Crystal, Space group, Functional, Result
Mn2Pt3Cu3, Pmmm, r2SCAN, "free-carrier plasma frequency 4.31 eV; Fermi velocity vF (rms) 6.40 ×10⁵ m/s; ρλ 17.7 ×10⁻¹⁶ Ω m²; ωp,min 3.22 eV; largest principal plasma frequency 4.98 eV; product of resistivity and electron mean free path along the most favourable axis 13.8 ×10⁻¹⁶ Ω m²"
Ra2CrTaO6, No. 225, r²SCAN+U, mean Bader atomic volume of radium 22.7 Å3; mean Bader atomic volume of chromium 8.2 Å3; mean Bader atomic volume of tantalum 9.1 Å3; mean Bader atomic volume of oxygen 12.3 Å3
WFe4Zn, F-43m, r2SCAN, 400–700 nm absorption cross section per volume of a sphere in water in the small-particle limit 11 μm²/μm³; 700–1350 nm absorption cross section per volume of a sphere in water in the small-particle limit 3.8 μm²/μm³
Co2Ni2Pt3, C2/m, r2SCAN, per-atom electron population of the occupied Co(3d) states 7.6; occupied Co 3d band center relative to the Fermi level -3.20 eV; per-atom electron population of the occupied Ni(3d) states 8.8; occupied Ni 3d band center relative to the Fermi level -2.25 eV; per-atom electron population of the occupied Pt(5d) states 9.0; occupied Pt 5d band center relative to the Fermi level -3.58 eV
LaCuW2O8, No. 2, r2SCAN, elastic stiffness C45 -14.0 GPa; elastic stiffness C46 -4.9 GPa; elastic stiffness C56 4.3 GPa
KPbIF2, Cmcm, r2SCAN, per-atom electron population of the occupied I(5p) states 5.5; centre of gravity of the occupied I 5p states with respect to the top of the valence band -0.77 eV; per-atom electron population of the occupied F(2p) states 5.7; centre of gravity of the occupied F 2p states with respect to the top of the valence band -3.58 eV
orthorhombic perovskite CaCrO3, -, r²SCAN+U, mh* along a 3.4 m_0; mh* along c 3.6 m_0; hole effective mass along [010] 28 m_0
Sr3CoRu2O9, No. 164, r²SCAN+U shifted to the HSE06 gap, refractive index in the long-wavelength limit 2.71; ion-clamped dielectric constant 7.33; real refractive index (589 nm) 3.62; long-wavelength Δn 0.012; birefringence value (Δn) at λ = 589 nm 0.032; photon energy at which the direct absorption coefficient reaches 1 μm⁻¹ 1.94 eV
C18H32Cl2N12O4Zn, P-1, r²SCAN+rVV10, shortest O–H bond length 0.96 Å; shortest N–H bond length 1.01 Å; shortest C–H bond length 1.07 Å; shortest C–N bond length 1.32 Å; shortest H–Cl bond length 2.12 Å; shortest Zn–N bond length 2.17 Å
Ti2Te3, R-3c, r²SCAN+rVV10, computed energy gap including spin-orbit interaction 0.00 eV
Hg3OCl4, No. 198, r2SCAN, electron effective mass mn* (density of states) 0.34 m_0; effective density of states at the conduction band edge at 300 K 5e+18 cm⁻³; energy difference between the first and second conduction bands 1.53 eV; mh* 3.5 m_0; hole DOS effective mass 10 m_0; effective density of states for holes at T = 300 K 8.2e+20 cm⁻³
VFe3Co, P21/m, r2SCAN, magnetic moment at the V site -1.36 μB; magnetic moment at the Co site 1.95 μB
Th2Rh6B, No. 225, r2SCAN, per-atom electron population of the occupied B(2p) states 2.3; occupied B 2p band center relative to the Fermi level -4.53 eV
C16H40Br6Mg4O5, No. 82, r²SCAN+rVV10, elastic shear modulus 5.4 GPa; Young's modulus 13.7 GPa; Poisson ratio (ν) 0.27; density 1.89 g/cm^3; bulk modulus of elasticity 10.0 GPa; A^U 0.21
Cs2GaF5, No. 123, r2SCAN, per-atom electron population of the occupied F(2p) states 5.7; centre of gravity of the occupied F 2p states with respect to the top of the valence band -1.08 eV
Zr6CON2, No. 146, r2SCAN, bulk resistivity times mean free path along the axis where the product is largest 26.2 ×10⁻¹⁶ Ω m²
RhPd2Pt2, No. 166, r2SCAN, formation energy per atom -0.01 eV per atom
Ca2Pt2Al, No. 71, r2SCAN, volume 21.2 A^3/atom
Li2SiF6, No. 150, r2SCAN, ∂Eg/∂p 116 meV/GPa; computed hydrostatic deformation potential of the gap (dE_g/dlnV) -6.10 eV; computed dE_g^dir/d ln V -6.10 eV; bulk modulus of elasticity 52.5 GPa
Ba4Sr5Zn2, No. 10, r2SCAN, NN Zn–Zn separation 3.19 Å; shortest Ba–Zn bond length 3.41 Å; shortest Sr–Zn bond length 3.69 Å; NN Sr–Sr separation 4.01 Å
C7H8O2S2, No. 14, r²SCAN+rVV10, shortest C–H bond length 1.09 Å; shortest O–S bond length 1.45 Å; shortest C–S bond length 1.83 Å
CdC6O4Cl2·3H2O, C2/c, r²SCAN+rVV10, mean Bader atomic volume of cadmium 15.1 Å3; mean Bader atomic volume of hydrogen 1.9 Å3; mean Bader atomic volume of carbon 7.6 Å3; mean Bader atomic volume of oxygen 16.3 Å3; mean Bader atomic volume of chlorine 26.6 Å3
Zr4Al2S, C2/m, r2SCAN, bulk modulus B 119 GPa
Y2Ga5, No. 12, r2SCAN, CIELAB lightness L* 77; a* 1; CIELAB yellow-blue coordinate b* -3; CIELAB chroma 3